Compound & System & Theory & Remark & Segregation energy of Ba from the film's middle, negative if favorable [eV per Ba] \\
\hline
a free-standing (100) film of 6 cation layers cut from polar orthorhombic (Pca21) Hf0.5Zr0.5O2 & polar axis c, Hf and Zr in alternate planes, 1×2 cell, bare, doped with 1 Ba for Hf and 1 O vacancy per 51 Å² cell, dopants in the outermost cation layer at the face with the lower vacuum level before doping & r²SCAN on r²SCAN+rVV10 geometries & the same calculation in r2SCAN+rVV10 missed its lab check & -2.742 \\